Calculated properties

A metal with a share of the trapped electrons at interstitial H (charge -1; with two electrons trapped on metals) in amorphous InGaZnO4 (a-InGaZnO4) was studied in r2SCAN ΔSCF (remark: not checked against measurements; a learned potential made the glass; without the cell's charged background, about 0.2 eV higher per unit of positive charge; some sites may ionize in a larger cell; some sites include a lasting rearrangement of the glass; most sites are probably less stable than at charge +1), where its Ga 2p core-level shift (CLS) averaged over 18 Ga sites and referenced to the mean Ga binding energy in the defect-free film equals -0.53 eV, its Ga 2p XPS binding-energy shift from the element's average in the defect-free film (lowest of 18 sites occupied by Ga) equals -1.03 eV and its shift in Ga 2p core-electron binding energy (ΔCEBE) from the Ga average of the film without defects, maximum of 18 gallium sites equals -0.14 eV.